Q: What does r²SCAN give for MnCoPt2 intermetallic in P4/mmm?
A: The volume is 14.1 Å³/atom.

Task: estimate the r²SCAN result for the tungsten boride W2B3 in Imm2.
Answer: absorption of a small sphere in water (400 to 700 nm) 13 μm²/μm³ and absorption of a small sphere in water (700 to 1350 nm) 5.2 μm²/μm³

Q: What does r²SCAN give for La2FeAgC in P4/mmm?
A: The colour CIELAB (L*) is 76, the colour CIELAB (a*) is -3, the colour CIELAB (b*) is 1 and the colour CIELAB (C*) is 4.

Task: estimate the r²SCAN result for Sr2PtZn4Ga3 intermetallic in P-4m2.
Answer: wavelength (dip in reflectance) 650 nm and reflectance (dip in reflectance) 61 %